Calculated properties

1. a-InZnO (In:Zn = 1:5), O atom (bonded to 1 In and 3 Zn; 3.36 Å from the defect) at an O vacancy (charge 0; the missing O was bonded to 2 In and 2 Zn; nearest metals In at 1.5 Å, Zn at 2.0 Å, In at 2.5 Å, Zn at 2.5 Å and Zn at 3.3 Å): DFT (r2SCAN) (remark: not checked against measurements; a learned potential made the glass; includes a lasting rearrangement of the glass; with the core hole its sign may differ) O 1s binding energy shift in the initial-state approximation, relative to the O mean in the pristine film 0.02 eV, initial-state O 1s core-level binding energy shift relative to the same atom in the defect-free structure 0.06 eV
2. diffusion of the O interstitial or interstitialcy along the Σ3 (112)[1-10] symmetric tilt grain boundary in rock-salt TiN: DFT-PBEsol (remark: not checked against measurements) E<sub>m</sub> along [1-10] 2.10 eV, E<sub>m</sub> along [11-1] 4.44 eV, lowest-direction migration energy relative to bulk 1.26 eV, migration barrier in the easiest direction minus the bulk's, plus the segregation energy -4.16 eV
3. a-GaZnO (Ga:Zn = 5:1), O atom (bonded to 3 Ga; 3.92 Å from the defect) at interstitial H (charge +1; as a hydroxyl; nearest metals Ga at 2.4 Å, Ga at 2.4 Å, Ga at 2.8 Å, Ga at 3.0 Å and Ga at 3.1 Å): HSE06 on r²SCAN geometries (remark: such values missed their lab check; a learned potential made the glass) nuclear quadrupole coupling constant C_Q of ¹⁷O 5.78 MHz
4. amorphous GeS2, reaction S-S + HBr → S-Br + H-S of one molecule with one S-S bond, at one 2.06 Å bond picked as typical, with the attacked S bonded to 2 S, and the leaving S to 1 S and 1 Ge at an angle of 96° to the bond: PBE0-D3(BJ) on r²SCAN+rVV10 geometries (remark: barely checked against measurements; a learned potential made the glass; probably about 0.2 eV too low, to judge by coupled cluster on molecules) transition-state energy relative to the gas-phase molecule and pristine glass 1.59 eV, E<sub>act</sub> with respect to the molecule's most favorable state next to the bond 1.79 eV
5. amorphous 1:3:2 indium-gallium-zinc oxide, O atom (bonded to 2 Ga and 1 Zn; 3.62 Å from the defect) at interstitial H (charge +1; as a hydroxyl; nearest metals Ga at 2.3 Å, Zn at 2.4 Å, Zn at 2.5 Å, Zn at 2.7 Å and Ga at 2.9 Å): HSE06 on r²SCAN geometries (remark: such values missed their lab check; a learned potential made the glass; includes a lasting rearrangement of the glass) nuclear quadrupole coupling constant C_Q of ¹⁷O 5.08 MHz
6. O vacancy near the interface of orthorhombic Hf<sub>0.5</sub>Zr<sub>0.5</sub>O<sub>2</sub>(100) on amorphous Al<sub>2</sub>O<sub>3</sub>, a-Al<sub>2</sub>O<sub>3</sub> side, 5.1 Å from interface 2, site with 3 Al nearest neighbors: TASK (remark: one site in one model; a lower structure may be missing; the same calculation in HSE06 missed its lab check) effective correlation energy U for defect charge q = +1 0.09 eV
7. MgO(100) slab, bare before O was replaced by 2 Cl at 0.7 per nm², recoil ejection of Mg from the surface, outward kick perpendicular to the surface on the Mg atom (4 Mg-O plus 1 Mg-Cl surface bonds, 2.45 Å below the top atom), 1.41 nm² supercell at 0 K: r²SCAN molecular dynamics (remark: not checked against measurements) outward kinetic energy of escaped magnesium (estimated, 12.66 eV recoil) 0.61 eV, outward kinetic energy of escaped magnesium (estimated, 14.89 eV recoil) 3.08 eV
8. a-InGaO (In:Ga = 1:5), O atom (neighbours Ga at 1.89 Å (which has 4 O), Ga at 1.92 Å (5 O), Ga at 2.07 Å (4 O); 2.68 Å from the defect) at an O vacancy with one H 3.3 Å away (charge 0; as H on metal; the missing O was bonded to 3 Ga; the metals nearest to the vacant site are Ga at 1.4 Å, Ga at 1.8 Å, Ga at 2.2 Å, Ga at 3.2 Å and Ga at 3.6 Å): LAK on r²SCAN geometries (remark: a learned potential made the glass; this form is never the stable one in HSE06) s-like net spin within the atom's PAW radius 0.009 electrons, p-orbital spin population in the atom's PAW sphere 0.057 electrons
9. amorphous 1:1:2 indium-gallium-zinc oxide, O atom (bonded to 2 In and 2 Zn; 2.59 Å from the defect) at interstitial H (charge -1; as a hydroxyl; nearest metals Zn at 2.5 Å, Zn at 2.6 Å, Zn at 2.6 Å, Zn at 2.6 Å and In at 2.7 Å): HSE06 on r²SCAN geometries (remark: such values missed their lab check; a learned potential made the glass; it may ionize in a larger cell; metals trap two of the electrons, and in HSE06 such forms are almost never as stable as charge +1; includes a lasting rearrangement of the glass) nuclear quadrupole coupling constant C_Q of ¹⁷O 1.75 MHz
10. homogeneous gas-phase protolytic reaction between Ru(OH)<sub>2</sub>Cl<sub>2</sub> and H<sub>2</sub>O producing Ru(OH)<sub>3</sub>Cl and HCl: transition-state theory with Eckart tunneling on CCSD(T)//ωB97X-D3(BJ) (remark: the same calculation in ωB97M-V missed its lab check on rates; overstated, as the saddle lies below the reactants; its basis overbinds saddles with such heavy atoms, so the barrier is probably too low) log₁₀ of the rate coefficient in cm³ molecule⁻¹ s⁻¹ at 100 °C in the high-pressure limit -13.4, log₁₀ of the rate coefficient in cm³ molecule⁻¹ s⁻¹ at 200 °C in the high-pressure limit -13.4, log₁₀ of the rate coefficient in cm³ molecule⁻¹ s⁻¹ at 300 °C in the high-pressure limit -13.4, log₁₀ of the rate coefficient in cm³ molecule⁻¹ s⁻¹ at 400 °C in the high-pressure limit -13.4
11. single W adatom on 3%-biaxially-tensile-strained graphene: transition-state theory on PBEsol with r²SCAN+rVV10's prefactor (remark: the same calculation in r2SCAN+rVV10 missed its lab check on barriers; assumes that the spin changes freely along the path; functionals disagree on its spin) hopping rate per path in the easiest direction at 25 °C 2500 s⁻¹, hopping rate per path in the easiest direction at 100 °C 140000 s⁻¹, hopping rate per path in the easiest direction at 250 °C 1.4e+07 s⁻¹, hopping rate per path in the easiest direction at 400 °C 1.8e+08 s⁻¹
12. ZB GaAs, He hopping between interstitial positions, path: the lowest for long-range travel, charge 0: hybrid DFT (HSE06) (remark: the same calculation in r2SCAN missed its lab check) migration volume (positive if pressure raises the barrier) 2.8 Å3, slope of migration energy vs. tensile biaxial strain in the (001) plane -14 meV/%, min. dE_m/dε over orientations (uniaxial stress ∥ [110], tensile ε > 0) -23 meV/%, highest change in migration barrier per unit tensile strain over all orientations, uniaxial stress along [110] 9 meV/%
13. reaction CoCp2* → Co(Cp)* + (Cp)* on Co/Si-terminated CoSi(100) precovered with 6.4 Cl per nm², 1.56 nm² of surface per periodic cell: rev-vdW-DF2 (remark: this method missed its lab check on clean surfaces' barriers; the clean surface's value is doubtful; DFT didn't follow the whole path; it binds differently on the clean surface) ΔΔE_TS (covered − clean, each vs. gas phase) 0.29 eV
14. Si2N2O [Cmc21], vanadium (V, which isn't a vacancy) on Si's site, charge 0, spin 1/2, about C1 symmetry, nucleus: Si with 1 O at 1.62 Å and 3 N at 1.71 to 1.73 Å, 2.97 Å from the atom with the most spin: r²SCAN on HSE06 geometries (remark: the isotropic part lacks core polarization) isotropic part of the ²⁹Si hyperfine tensor -19.4 MHz, silicon-29 dipolar hyperfine coupling constant (A∥ − A<sub>iso</sub>)/2 -1.32 MHz
15. reaction NiCp(NO)* → Ni(cyclo[CCHCHCHCH])(NO)* + H* on Si-terminated NiSi2(111) precovered with 15.6 Ni per nm², 1.15 nm² of surface per periodic cell: harmonic transition-state theory on optB88-vdW//rev-vdW-DF2 (remark: the same calculation in rev-vdW-DF2 missed its lab check on clean surfaces' barriers; may be too fast, as any rise to the separated fragments isn't counted) log10 k<sub>f</sub>(200 °C) in s⁻¹ 6.5, log10 k<sub>f</sub>(300 °C) in s⁻¹ 7.7, log10 k<sub>f</sub>(400 °C) in s⁻¹ 8.5, reactive sticking coefficient at 300 °C (log10) 0.0
16. interstitial H in amorphous In2O3 (in cells of 150 atoms), mean over sites: HSE06 (relaxed in HSE06) (remark: a learned potential made the glass; not checked against measurements; some of its traps are shallow in r2SCAN, and may ionise in a larger cell) formation energy difference ΔE<sub>f</sub> (OH adjacent to two trapped electrons − hydride, q = -1) -0.31 eV
17. diamond cubic Si [Fd-3m], Pt on Si's site next to S on Si's site, charge -1, spin 1/2, about Cs symmetry, nucleus: S with 2 Si at 2.20 Å and 1 Pt at 2.40 Å, part of the defect, 2.4 Å from the atom with the most spin: hybrid DFT (HSE06) (remark: this charge is never the stable one) quadrupole coupling constant (QCC) eQV_zz/h for sulfur-33 20.0 MHz, quadrupolar asymmetry parameter η<sub>Q</sub> 0.59, spin density integrated over the atom's Voronoi cell 0.019 electrons, spin-up minus spin-down s occupation in the atom's PAW sphere -0.002 electrons, p-orbital spin population in the atom's PAW sphere -0.008 electrons, d contribution to the site's PAW-sphere spin magnetisation 0.007 electrons
18. PtAl2 [Fm-3m], Ca on Pt's site: DFT (r2SCAN) (remark: not checked against measurements) solution energy of Ca relative to bulk Ca and bulk Pt 3.85 eV
19. InMe3 adsorbed on GaN(10-10), with one F on each top Ga and one H on each top N, coverage 1.01 per nm², reacted: split into InC2H6F (with F from the surface, on F) and CH3 (on Ga), 1 In-C bond opened: ωB97M-V//r²SCAN+rVV10 (remark: not checked against measurements; other products may be lower) ΔE<sub>ads</sub>, reactive, from the gas phase (exothermic < 0) -1.95 eV
20. amorphous 2:1:1 indium-gallium-zinc oxide, metal with a share of the trapped electrons at an O vacancy holding one H (charge -1; with two electrons trapped on metals): r²SCAN ΔSCF (remark: not checked against measurements; a learned potential made the glass; without the cell's charged background, about 0.2 eV higher per unit of positive charge; most sites may ionize in a larger cell; some sites aren't minima in HSE06; some sites include a lasting rearrangement of the glass; most sites are probably less stable than at charge +1) avg. ΔBE(Zn 2p) (5 Zn sites, vs. mean Zn BE of the defect-free film) 0.20 eV, Zn 2p CLS (min. of 5 Zn sites, site BE minus average Zn BE in the defect-free film) -0.23 eV, highest zinc 2p binding-energy shift among the 5 sites occupied by zinc, with that element's mean in the defect-free film taken as zero 0.41 eV
21. a free-standing (101) film of 8 cation layers cut from non-polar orthorhombic (Pbcn) Hf0.5Zr0.5O2, indexed on a 4.9 × 5.7 × 5.2 Å cell, Hf and Zr in alternate planes, with 3 H2O taken up on each face per 41 Å² cell: PBEsol on r²SCAN+rVV10 geometries (remark: not checked against measurements) E<sub>rel</sub> w.r.t. monoclinic P21/c bulk and H<sub>2</sub>O(g) at 0 K 98.9 meV per cation, total energy of the corresponding bulk phase relative to the bulk m-phase (P21/c) 146.2 meV per cation
22. monoclinic ZrO<sub>2</sub>, nearest-neighbor C<sub>O</sub>–Ca<sub>Zr</sub> pair, charge +4, at a 3-fold site of O, C1 symmetry, local vibrational mode: the 4th highest of 4: DFT (r2SCAN) (remark: its lab check passed, but had no case like this; may lie within the host's longitudinal optical band) harmonic vibrational wavenumber 834 cm^-1
23. gaseous AuCl3, name: gold trichloride: B2GP-PLYP-D3(BJ)//ωB97X-D3(BJ) (remark: this method's mean absolute error is over its lab check's limit) adiabatic electron affinity 4.45 eV
24. the reaction Hf(N(CH3)2)4(NH2)* → Hf(N(CH3)2)4* + NH2* on Hf/N-terminated HfN(100): harmonic transition-state theory on r²SCAN+rVV10//rev-vdW-DF2 (remark: the same calculation in rev-vdW-DF2 missed its lab check on barriers) log10 k<sub>f</sub>(200 °C) in s⁻¹ 1.5, log10 k<sub>f</sub>(300 °C) in s⁻¹ 3.6, log10 k<sub>f</sub>(400 °C) in s⁻¹ 5.0, 300 °C reverse rate constant per site at unit coverages, log10(k/s⁻¹) 9.2
25. dissociation of adsorbed HCO into CH* and O* on Al-terminated Ni<sub>2</sub>Al<sub>3</sub>(10-11): RPBE//rev-vdW-DF2 barrier height from the adsorbed reactant to the transition state 0.71 eV
26. CoAl [No. 221], sheared along [1-11] on (110), cell otherwise free to relax: DFT (r2SCAN) (remark: run without spin, though a magnetic state lies lower at the highest stress) true shear stress at a shear strain of 1.4% 1.73 GPa, true shear stress at a shear strain of 3.5% 4.16 GPa, true shear stress at a shear strain of 7% 7.66 GPa, true shear stress at a shear strain of 10.5% 10.6 GPa, true shear stress at a shear strain of 14% 13.0 GPa, true shear stress at a shear strain of 17.5% 14.6 GPa
27. heavily doped AlAs (F-43m) with 1.56% substitution of As by Ge ([Ge] = 3.4×10²⁰ cm⁻³), periodic neutral impurities, r2SCAN lattice of the undoped host, spin-orbit coupling neglected: LAK on r²SCAN geometries (remark: not checked against measurements; its carriers are neither clearly free nor bound) shift of the conduction band minimum on doping, referenced to the host atomic cores 0.020 eV, spectral weight retained by the conduction band edge 100 %, Ge character of the CBM 0.5 %, energy of the minority-spin conduction band edge relative to the majority-spin edge 0.000 eV
28. hydroxylated anatase-phase TiO<sub>2</sub> (001), terminal OH site density 4.7 per nm², reaction O-H* + SiH2(NEt2)2 → O-SiH2(NEt2)* + HNEt2 (first ligand exchange), cell cross-section 1.28 nm² parallel to the surface: r²SCAN+rVV10 (remark: the saddle covers only a later part of the step) zero-point vibrational correction to E<sub>a</sub>, from the start of the path -0.08 eV, ΔZPE of the transition state relative to the separated reactants 0.00 eV
29. (111) face of bare silver, ordered monolayer of the carboxylic acid C7H6O2 (R-COOH → RCOO* + ½ H2, R = phenyl), areal density 3.97 nm⁻², 2-molecule supercell: r²SCAN+rVV10 on rev-vdW-DF2 geometries (remark: not checked against measurements) SAM formation energy per molecule vs the unfunctionalized surface and gas-phase precursor (negative if exothermic) -0.81 eV, WF of the uncoated surface 4.53 eV
30. β-Ga<sub>2</sub>O<sub>3</sub>, nearest-neighbor Ca<sub>Ga</sub>–In<sub>Ga</sub> pair, charge 0, spin 1/2, on the Ga site with 6 O at a mean 2.00 Å and the Ga site with 6 O at a mean 2.00 Å, about C1 symmetry, nucleus: Ga with 4 O at 1.81 to 1.90 Å, 1.9 Å from the atom with the most spin: r²SCAN on HSE06 geometries nuclear quadrupole coupling constant (NQCC) of gallium-69 31.8 MHz, spin density integrated over the atom's Voronoi cell -0.006 electrons
31. Ta at the Σ13 (431)[-111] symmetric tilt grain boundary in fcc Cu, one solute atom per 0.98 nm²: DFT (r2SCAN) (remark: only its sign was checked against measurements) Rice-Wang ΔW<sub>sep</sub> per solute, most favorable free-surface site on either side of the fracture (< 0 embrittling) 0.32 eV, ΔW<sub>sep</sub> (solute at its lowest-energy fracture-surface site) 0.05 J/m²
32. hydroxyl-covered (0001) face of alpha-Al<sub>2</sub>O<sub>3</sub> with 15.3 bridged OH groups/nm², band of the rock of CH3 bonded to Si (the 2nd highest in wavenumber of 3 such; 2 modes per cell) at the reacting site before the step O-SiMe3* + AlMe3 → O-AlMe2* + SiMe4 (earlier: SiMe3(NMe2) binds at O-H and loses NMe2 as HNMe2), cell covering 1.4 square nanometres: r²SCAN+rVV10 (remark: not checked against measurements) out-of-plane IR intensity per cell 3.0 km/mol